{"compound": "antifluorite Mg2C", "system": "under uniaxial strain of -3.6% in the [001] direction, other dimensions fixed", "method": "DFT (LDA)", "reciprocal of the direction-averaged inverse hole effective mass [m0]": 0.430, "strain energy Es [meV atom⁻¹]": 16.74, "tension-positive uniaxial stress [GPa]": -11.74}
{"compound": "hexagonal K6AuCuO2", "space_group": "P-6m2, no. 187", "method": "DFT-PBEsol", "remark": "doubtful", "reciprocal of the direction-averaged inverse hole effective mass [m0]": 3.274}
{"compound": "trigonal In3Ga2AlN6", "space_group": "P3m1, no. 156", "method": "DFT-PBE", "remark": "doubtful: the gap is so narrow that the bands may be inverted", "reciprocal of the direction-averaged inverse hole effective mass [m0]": 0.266}
{"compound": "GaN", "observed": "hole mass 0.6 m_e (300 K)", "method": "DFT-r2SCAN", "reciprocal of the direction-averaged inverse hole effective mass [m0]": 0.434}
{"compound": "monoclinic MgZn7O8", "space_group": "Cm, no. 8", "system": "ε_[100] = +3%, uniaxial", "method": "DFT-PBEsol", "reciprocal of the direction-averaged inverse hole effective mass [m0]": 0.504, "strain energy Es [meV atom⁻¹]": 4.256, "tension-positive uniaxial stress [GPa]": 4.070}
{"compound": "NaAgIn2S4", "space_group": "C2/m", "method": "DFT (LDA)", "reciprocal of the direction-averaged inverse hole effective mass [m0]": 0.839}
{"compound": "orthorhombic SiAsCl", "space_group": "Ima2, no. 46", "method": "PBE+D2", "reciprocal of the direction-averaged inverse hole effective mass [m0]": 1.557}
{"compound": "tetragonal AlGaP2", "space_group": "P-4m2, no. 115", "method": "DFT-PBE", "reciprocal of the direction-averaged inverse hole effective mass [m0]": 0.273, "shear modulus (VRH average) [GPa]": 49.10, "E_Hill [GPa]": 122.2, "C11 [GPa]": 154.2, "C12 [GPa]": 28.25}